First-principles data

compound; space group; case; theory; remark; result; experimental value
wurtzite ZnS; -; -2.4% uniaxial strain along [11-20]; optB88-vdW; -; computed direct band gap 2.082 eV; unstrained ZnS (2H, P63mc): band gap = 3.91 eV (2 K, gap at Gamma)
RbSrMg4; F-43m, no. 216; on the lattice of BaSrMg4; WC; -; computed band gap E_g 0.00 eV; -
MgCd2Zn2Se5; Imm2, no. 44; -; PBEsol; -; frequency of the lowest Γ-point optical mode (negative values denote imaginary frequencies) 36.11 1/cm; -
Sc2GeSe4; R-3m; -; HISS+SOC; -; computed band gap E_g 0.00 eV; -
LuCu4Ga; Cmmm, no. 65; -; r2SCAN; -; volume 14.6 Å³ per atom; -
SrBeSbH; P3m1, no. 156; -; r²SCAN+rVV10; -; harmonic average of the effective mass of holes over crystal directions 0.451 m0; -
HfZrTa2V4Ge4; I4mm, no. 107; -; PET-OMat-S (machine-learned potential); -; volume 16.1 Å³ per atom; -
KSrBiBr6; P312; -; r²SCAN+D3(BJ); -; computed direct band gap 3.991 eV; -
LaInSi2; P-3m1, no. 164; -3% biaxial strain in the (11-20) plane; r²SCAN+SOC; -; "density of states within about 0.2 eV of the Fermi energy 0.297 states/eV per atom; E_strained − E_unstrained 16.69 meV per atom; half-trace of the in-plane stress tensor (compression negative) -3.737 GPa"; -
PtSi2; Pnnm, no. 58; -; OFR2; -; density of states within about 0.2 eV of the Fermi energy 0.333 states/eV per atom; -
ordered PbS0.2Te0.8; C2/m, no. 12; -; optPBE-vdW; doubtful; harmonic average of the effective mass of holes over crystal directions 0.149 m0; -
K2Na2OSe; P4mm; -1.6% biaxial strain in the (100) plane; HSE06; -; computed band gap E_g 2.88 eV; -
ZnAlAsSe; R3m; -; LDA; -; computed band gap E_g 1.21 eV; -
KLiO; Cmce; +0.75% shear strain between [100] and [010]; DD-RSH-CAM; -; computed direct band gap 6.243 eV; -
HfTi2SiC4; P3m1, no. 156; -; LDA; -; computed band gap E_g 0.67 eV; -
V5W3; Cmmm, no. 65; -; PBEsol; -; bulk elastic modulus 245 GPa; -
Sc2S3; P-3m1, no. 164; -; optPBE-vdW; -; volume 22.1 Å³ per atom; -
ordered MgS0.5Se0.5; P-4m2, no. 115; +0.5% biaxial strain in the (100) plane; r2SCAN; -; "E_strained − E_unstrained 0.330 meV per atom; half-trace of the in-plane stress tensor (compression negative) 0.467 GPa"; -
TaB4; P63/mmc; -; SevenNet-l3i5 (machine-learned potential); -; frequency of the lowest Γ-point optical mode (negative values denote imaginary frequencies) 70.41 1/cm; -
NiPd3Si8; Pm-3m; -; MS-B86bl; -; volume 15.3 Å³ per atom; -
La2YLuO6; P-6m2, no. 187; -; r2SCAN; -; static dielectric constant 13.9; -
P8SeS3; P1; -; r²SCAN+D3(BJ); -; "ρ 2.616 g/cm^3; average nearest-neighbor distance 2.191 Å; cell parameter a 5.670 Å; lattice constant b 6.417 Å; lattice parameter c 7.925 Å; average bond length from Se to its 2 closest atoms 2.289 Å"; -
WCo2GeSi2; P4mm, no. 99; -; PET-OMat-S (machine-learned potential); without LO-TO splitting; highest-frequency Γ mode without LO–TO splitting 341 1/cm; -
Mg2Hg3Se3Te2; R3m, no. 160; +3% biaxial strain in the (0001) plane, other dimensions held; PBEsol; -; "E_strained − E_unstrained 16.38 meV per atom; half-trace of the in-plane stress tensor (compression negative) 2.716 GPa"; -